Calculated properties

β-Si3N4(0001) with 6.0 OH and 6.0 NH per nm², reaction O-H* + Hf(MeCp)2Me(OMe) → O-Hf(MeCp)2Me* + MeOH (Hf(MeCp)2Me(OMe) = methoxo(methyl)bis(methylcyclopentadienyl)hafnium), 1.50 nm² cell by r2SCAN+rVV10 (remark: the slab has a lower form) -> q_Bader of the reacting H atom at the transition state 0.65 e, q_Bader of the reacting Hf atom at the transition state 2.25 e